DFT results

r2SCAN+rVV10 run on clean Ru(0001) surface, (2,4-dimethylpentadienyl)(ethylcyclopentadienyl)ruthenium adsorbed on a full inhibitor layer of (dimethylamino)trimethylsilane (bound by SiMe3(NMe2) → SiC5H14N* + ½ H2; 1.9 per nm²), slab cell with a surface area of 1.57 nm² finished: shortest ruthenium–hydrogen distance, from the molecule to an inhibitor = 3.11 Å, Ru height of the precursor above the pristine layer's top heavy atom = 2.6 Å, net Bader charge of the adsorbed molecule = 0.01 e
r2SCAN+rVV10 run on pristine (100) surface of TiN, bis(ethylcyclopentadienyl)ruthenium adsorbed on a full inhibitor layer of butanethiol (bound by BuSH → C4H9S* + ½ H2; 5.6 per nm²), slab cell with a surface area of 1.78 nm² (remark: its electronic state is in doubt; the reference layer relaxed to a lower form) finished: shortest ruthenium–hydrogen distance, from the molecule to an inhibitor = 3.15 Å, Ru height of the precursor above the pristine layer's top heavy atom = 3.5 Å, net Bader charge of the adsorbed molecule = 0.01 e